Simulation summary

Calculations on the (11-20) facet of Cd<sub>3</sub>Zn<sub>2</sub>S<sub>2</sub>Se<sub>3</sub> [No. 160] (film thickness 6.1 Å) with PBEsol yield a surface energy per unit area of 0.37 J/m^2.
Calculations on BaYPt2P2 [P-3m1] with MACE-MPA-0 (machine-learned potential) yield a volume of 21.6 A^3/atom.
With PBEsol, we obtain for SnGe4S4Te [R3m] a lowest zone-center optical phonon frequency (negative if imaginary) of 33.89 cm⁻¹.
Calculations on the (11-20) facet of Mg<sub>2</sub>STe [No. 160] (film thickness 8.5 Å) with HISS+SOC yield a calculated minimum direct band gap of 3.454 eV.